At the rev-vdW-DF2 level, the reaction CH2C(O)CHNCH2O* → CH2C(O)CHNCHO* + H* on Cu(111) (remark: not checked against measurements) shows a reaction energy (each species adsorbed separately) of -0.04 eV. According to optB88-vdW//rev-vdW-DF2, the reaction CH3C(CH)CH2* + O* → CH3C(CH)CH* + OH* on Mo(321) (remark: not checked against measurements) has a reaction energy (each species adsorbed separately) of 0.13 eV.